r2SCAN ΔSCF on r2SCAN+rVV10 geometries run on bare θ-TaN(0001), ending in Ta, surface Ta atom (bonded to 6 N; 2.9 Å below the surface's top heavy atom; one of 12 alike) (remark: its lab check passed, but had no case like this; its calibration, in a metal, may not carry over) finished: Ta 4f7/2 core-level binding energy relative to EF (calibrated against one experimental peak) = 23.29 eV
r2SCAN ΔSCF on r2SCAN+rVV10 geometries run on amorphous InGaZnO4 with 6.9 OH groups/nm², Ta atom (in Cl4Ta; bonded to 4 Cl, and to 2 O of the surface) of reacted TaCl5 (split into Cl4Ta (on In and O) and Cl (on Ga)), areal coverage of 0.86 per square nanometer (remark: its lab check passed, but had no case like this; one small patch, and a learned potential made the glass; the surface is metastable, as it has a lower form; its calibration, in a metal, may not carry over; other products may be lower; less sure for a transition metal in a compound) finished: BE(Ta 4f7/2) relative to E_vac of the surface prior to adsorption (single-line experimental calibration) = 31.34 eV